an isolated pair of neutral Ni and Ru atoms, lowest electronic state found, relative to the separate atoms by scalar-relativistic CCSD(T) (remark: not checked against measurements; less sure, as one determinant describes the pair poorly) → potential energy of interaction with the atoms 0.8 Å apart 311.9 eV, potential energy of interaction with the atoms 0.9 Å apart 184.0 eV, potential energy of interaction with the atoms 1 Å apart 110.7 eV, potential energy of interaction with the atoms 1.2 Å apart 39.84 eV, potential energy of interaction with the atoms 1.3 Å apart 23.31 eV, potential energy of interaction with the atoms 2 Å apart -2.106 eV
an O vacancy with added F near the interface of amorphous HfO2 on amorphous InGa3Zn2O8, 0.7 Å into the amorphous InGa3Zn2O8 from interface 1 by r2SCAN meta-GGA (remark: one site in one model; a nearby site is lower; a lower state of another sort isn't counted; a lower structure may be missing; not checked against measurements) → binding energy of F relative to a free F atom (positive if bound), Fermi level at the VBM of amorphous InGa3Zn2O8 2.84 eV, binding energy Eb referenced to an isolated F atom, positive for a bound state, for the Fermi level at the middle of the amorphous InGa3Zn2O8 band gap 3.70 eV, dissociation energy for release of a free F atom, EF = E_CBM of a-InGa3Zn2O8 4.55 eV
Al [Fm-3m, #225], r2SCAN structure by PBEsol + Boltzmann transport with a constant mean free path (remark: not checked against measurements) → [ρ(B) − ρ(0)]/ρ(0) (orbital, B ⊥ J, mean of three axes, Bλ = 100 T nm) 0.88 %, [ρ(B) − ρ(0)]/ρ(0) (orbital, B ⊥ J, mean of three axes, Bλ = 1000 T nm) 22 %, longitudinal orbital MR (three-axis average, field × mean free path = 100 T nm) 0.50 %, longitudinal orbital MR (three-axis average, field × mean free path = 1000 T nm) 9.7 %
(101) facet of SiO2 (α-cristobalite) terminated by NH2 at an areal density of 4.9 nm⁻², band of the rock of CH3 bonded to C (mixed with the rock of CH2 bonded to C and N; the 4th highest in wavenumber of 4 such; 2 modes per cell) at the reacting site after the step N-H* + Hf(NEtMe)4 → N-Hf(NEtMe)3* + HNEtMe, 1.6 nm² cell by r2SCAN+rVV10 (remark: one of several forms of this termination; the product may have lower forms) → relative weight of the specified vibration in the band 45 %
amorphous InGaZnO4 with a low mass density of 4.75 g cm⁻³, O atom (neighbours Zn at 1.86 Å (which has 3 O), Zn at 1.95 Å (4 O), In at 2.05 Å (5 O); 2.68 Å from the defect) at interstitial H (charge 0; as H on metal; nearest metals Zn at 1.6 Å, In at 2.1 Å, Zn at 3.2 Å, In at 3.5 Å and Ga at 3.6 Å) by HSE06 on r2SCAN geometries (remark: a learned potential made the glass; the structure isn't a minimum in HSE06; this form is never the stable one in HSE06) → s contribution to the local spin moment in the PAW sphere 0.003 electrons, spin-up minus spin-down p occupancy of the atom's PAW sphere 0.120 electrons
t-HfO2, interstitial Ti atom (Ti_{i}) by G0W0 from r2SCAN + r2SCAN relaxation energies (remark: a lower state may be missing; less sure for a partly filled d or f shell; the host's gap may be too narrow; not converged with the cell's size; not checked against measurements) → transition level ε(+1/0) measured from the VBM 4.80 eV
gas-phase ion-pair formation e⁻ + Ir(iPr-amd)(CO) → Ir(iPr-amd)⁻ (rearranged) + CO⁺ + e⁻, iPr-amd: N,N'-diisopropylacetamidinato by r2SCAN-D4//ωB97X-D3(BJ) (remark: not checked against measurements; includes a large, rough spin-orbit shift; a ground state's spin is unsure) → thermodynamic threshold energy at 0 K 16.58 eV
wurtzite ZnO [P63mc], Ti migration by the vacancy mechanism, path: the lowest for long-range travel within one plane, on Zn's site, paired with a vacancy of Zn, charge 0 by HSE06 hybrid DFT (remark: not checked against measurements) → diffusion barrier 1.73 eV
decomposition of surface-bound CH3N(CH3)CH2CHN(CH2)CH2 to surface-bound CH2CHN(CH2)CH2 and N(CH3)2 on silicon-terminated NiSi2(111) by harmonic transition-state theory on r2SCAN+rVV10//rev-vdW-DF2 (remark: the same calculation in rev-vdW-DF2 missed its lab check on barriers) → lg(k_fwd/s⁻¹) at 200 °C 2.9, lg(k_fwd/s⁻¹) at 300 °C 4.6, lg(k_fwd/s⁻¹) at 400 °C 5.8, log10 of the backward rate constant in site⁻¹ s⁻¹ at 300 °C and unit coverages -5.1
appearance of H⁺ from gaseous AsH2(OH) under electron impact (co-products: AsH(OH) + 2 e⁻) by r2SCAN-D4//ωB97X-D3(BJ) (remark: not checked against measurements) → thermodynamic threshold energy at 0 K 16.43 eV
α-Ge, substitutional Se dopant (Se_{Ge}), at the measured lattice, charge +2 by r2SCAN meta-GGA → q_Bader(Ge) averaged over 4 atoms 2.6 Å from the defect center 0.17 e, q_Bader(Ge) averaged over 12 atoms 4.0 Å from the defect center 0.00 e
bare, unpassivated (110) RuAl, C atom (in C5MoO5; bonded to O and Mo, and to 2 Ru of the surface; one of 2 alike) of reacted Mo(CO)6 (split into C5MoO5 (on Al and Ru) and CO (on Al and Ru)), coverage 1.00 per nm² by r2SCAN ΔSCF on r2SCAN+rVV10 geometries (remark: its lab check passed, but had no case like this; other products may be lower) → C 1s core-level binding energy relative to EF (calibrated against one experimental peak) 285.23 eV
Al3Zr [I4/mmm, #139], Si-for-Al substitution (Si_{Al}), the 4d Al site, D023 structure by RPBE (remark: not checked against measurements) → formation energy relative to the most stable Si site in the extreme Al-rich limit, where a native defect has zero formation energy 0.20 eV, formation energy relative to the most stable Si site in the extreme Zr-rich limit, where a native defect has zero formation energy 0.20 eV, formation energy relative to the most stable Si site, at the midpoint of the chemical potential range 0.20 eV
dissociation of adsorbed AlH(CH3)Cl into adsorbed Al(CH3)Cl and H on the Al/Ni-terminated NiAl(110) surface by harmonic transition-state theory on optB88-vdW//rev-vdW-DF2 (remark: the same calculation in rev-vdW-DF2 missed its lab check on barriers) → lg(k_fwd/s⁻¹) at 200 °C 12.5, lg(k_fwd/s⁻¹) at 300 °C 12.6, lg(k_fwd/s⁻¹) at 400 °C 12.7, log10 of the backward rate constant in site⁻¹ s⁻¹ at 300 °C and unit coverages 11.7, log10 of the reactive uptake coefficient per gas-surface collision at T = 300 °C 0.0
4H-CSi, Na-for-Si substitution (Na_{Si}), 4H polytype, quasi-cubic (k) Si site, neutral, 3 unpaired electrons by HSE06 hybrid DFT (remark: from a small supercell, whose images affect the defect strongly) → on-site IFC of Na (softest axis) 7.0 eV/Å², Na self-force constant in the principal direction of intermediate stiffness 8.3 eV/Å², on-site force constant of Na along the stiffest direction 8.4 eV/Å²
bare Mo(110), bis(tert-butylimido)bis(dimethylamido)molybdenum adsorbed on a full inhibitor layer of butanethiol (bound by BuSH → C4H9S* + ½ H2; 5.9 per nm²), 1.54 nm² cell by r2SCAN+rVV10 → closest H···H contact between the adsorbed molecule and the inhibitor layer 2.17 Å, z-position of the precursor Mo relative to the top heavy atom of the undisturbed layer 4.2 Å, sum of the Bader net atomic charges over the adsorbed molecule 0.01 e
Cu(111) (clean surface), surface Cu atom (bonded to 9 Cu, and to Cl of the adsorbate; level with the adsorbate-free surface's top heavy atom; one of 3 alike) beside reacted SiHCl3 (split into Cl2HSi (on Cu) and Cl (on Cu)), coverage 1.14 per nm² by r2SCAN ΔSCF on r2SCAN+rVV10 geometries (remark: its lab check passed, but had no case like this; other products may be lower) → Cu 2p3/2 core-level binding energy relative to EF (calibrated against one experimental peak) 932.56 eV, ΔEB(Cu 2p3/2) relative to the substrate line -0.24 eV, initial-state contribution to the Cu 2p3/2 core-level shift relative to the substrate peak -0.34 eV, final-state component of the Cu 2p3/2 CLS (referenced to the substrate line) 0.10 eV
outward hopping of C atoms at the NiSi(111) surface with Ni/Si termination, axes b < a < c, 1.3 C atoms/nm², from its most stable site up to 2.15 Å deep to that on the surface by BEEF-vdW + harmonic transition-state theory on rescaled rev-vdW-DF2 geometries and vibrations (remark: not checked against measurements; a host atom moved far off its site; the saddle leads to a state with a displaced host atom) → rate constant at 200 °C expressed as log₁₀(k/s⁻¹) 5.3, rate constant at 300 °C expressed as log₁₀(k/s⁻¹) 6.6, rate constant at 400 °C expressed as log₁₀(k/s⁻¹) 7.6
CH3C(CH2)CH3* on Si-terminated TaSi2(10-12) by detailed balance with unit sticking on rev-vdW-DF2 (remark: this method missed its lab check on binding energies) → log10 k_des(200 °C) in s⁻¹ 8.6, log10 k_des(300 °C) in s⁻¹ 10.2, log10 k_des(400 °C) in s⁻¹ 11.4
outward hopping of N atoms at the Al3Sc(111) surface with Al/Sc termination, 1.1 N atoms/nm², from its most stable site up to 2.15 Å deep to that on the surface by r2SCAN+rVV10 + harmonic transition-state theory on rescaled rev-vdW-DF2 geometries and vibrations (remark: not checked against measurements) → rate constant at 200 °C expressed as log₁₀(k/s⁻¹) 7.7, rate constant at 300 °C expressed as log₁₀(k/s⁻¹) 8.6, rate constant at 400 °C expressed as log₁₀(k/s⁻¹) 9.2
gas-phase reaction TaF5(thf) → TaF5 + THF, thf: tetrahydrofuran by PBE0-D3(BJ) → length of the Ta-O bond to the dissociating ligand before dissociation 2.193 Å, overall Wiberg-Mayer bond order between the leaving ligand and the rest of the complex 0.35, compliance-based force constant of the bond that breaks 128 N/m, q_Bader(LG), reactant (LG = leaving group) 0.11 e, electronic bond dissociation energy without fragment relaxation 168 kJ mol⁻¹
Ag at the coherent Cu(111)/bilayer h-BN interface, one solute atom per 0.66 nm², matched at 1:1 surface cells, rotated by 0°, BN strained by 0.7% and 0.7% by RPBE+D4 (remark: not checked against measurements; an idealized interface, with no sites tried inside the BN) → lowest segregation energy, referenced to a substitutional site in bulk Cu (negative values favour segregation) -0.58 eV
HfF4(100), reaction Hf* + 4 F* + 3 H2(g) → Hf vacancy + HfH3F(g) + 3 HF(g) at a top Hf atom (originally bonded to 6 F), 1.52 nm² cell by ωB97M-V//r2SCAN+rVV10 (remark: r2SCAN+rVV10 missed its lab check on which materials etch) → total reaction energy per atom removed 10.22 eV
gaseous Hf(NMe2)(OEt), name: (dimethylamido)(ethoxo)hafnium by binary-encounter-Bethe (BEB) theory on Hartree-Fock orbitals with an ωB97M-V threshold (remark: not checked against measurements; Hartree-Fock's electronic state may differ from DFT's) → electron-impact TICS at 50 eV 18.9 Å², electron-impact TICS at 70 eV 19.8 Å², electron-impact TICS at 100 eV 19.1 Å², electron-impact TICS at 200 eV 15.1 Å², electron-impact TICS at 500 eV 8.87 Å², electron-impact TICS at 1000 eV 5.38 Å²
a-In–Ga–Zn–O with cation ratio In:Ga:Zn = 1:2:1, Ga atom (bonded to 4 O; 2.96 Å from the defect) at interstitial H (charge -1; as H on metal; nearest metals Ga at 1.5 Å, Ga at 2.7 Å, In at 2.8 Å, Ga at 3.0 Å and Ga at 3.0 Å) by HSE06 on r2SCAN geometries (remark: such values missed their lab check; a learned potential made the glass; usually not the lowest form at this charge; includes a lasting rearrangement of the glass) → ⁷¹Ga C_Q -27.0 MHz
wurtzite Al0.83Sc0.17N with Gd on 12.5% of the cation sites, stress-free, one quasi-random Al34Sc8Gd6N48 cell, single domain by r2SCAN meta-GGA (remark: not checked against measurements) → e33 2.08 C/m2, e31 -0.68 C/m2, e15 -0.30 C/m2, effective piezoelectric stress coefficient e31,f of a clamped film -1.75 C/m2
NTa2 [P-31m, #162], Ta vacancy diffusion, self-diffusion, rich limits set by the pure elements or spontaneous vacancies, ignoring other compounds by PBEsol on r2SCAN geometries (remark: the same calculation in r2SCAN missed its lab check; diffusion in real samples may be far faster) → Ta-rich activation energy for diffusion via equilibrium vacancies 6.45 eV, N-rich activation energy for diffusion via equilibrium vacancies 4.87 eV
amorphous phase of Si2N2O, reaction Si-N + HF → Si-F + H-N of one molecule with one Si-N bond, at one 1.76 Å bond picked for a low product, with the attacked Si bonded to 2 O and 2 N, and the leaving N to 3 Si at angles of 116° and 130° to the bond by PBE0-D3(BJ) on r2SCAN+rVV10 geometries (remark: a learned potential made the glass) → calculated gamma-point energy gap of the simulation cell before exposure to the molecule 5.38 eV
the gas-phase dissociative ionization e⁻ + MoOCl(NMe2) → MoOCl⁺ + NMe2 + 2 e⁻ by r2SCAN-D4//ωB97X-D3(BJ) (remark: not checked against measurements; a ground state's spin is unsure) → thermodynamic threshold energy at 0 K 11.62 eV
bare CoSi2(111), ending in a Si-Co-Si trilayer, surface Co atom (bonded to 7 Si, and to I of the adsorbate; 0.4 Å below the adsorbate-free surface's top heavy atom) beside intact adsorbed HI, coverage 0.91 per nm² by PBEsol ΔSCF on r2SCAN+rVV10 geometries (remark: its lab check passed, but had no case like this; its calibration, in a metal, may not carry over; at best metastable, as a reacted form is lower) → Co 2p3/2 core-level binding energy relative to EF (calibrated against one experimental peak) 778.30 eV
ZrCp(NMe2)3 adsorbed on bare Ru(0001), coverage 0.99 per nm², intact by r2SCAN+rVV10 → net atoms-in-molecules (Bader) charge on the adsorbate -0.06 e, ΔΦ_ads -2.01 eV
Si(001) surface with a 2×1 surface unit cell and H termination, neutral Ge atom on Si's site, 2.36 nm² cell by r2SCAN+rVV10 → mean distance from germanium in the sixth atomic layer to its bonded host neighbours 2.39 Å, mean length of the Ge atom's bonds to the host (in the ninth atomic layer) 2.39 Å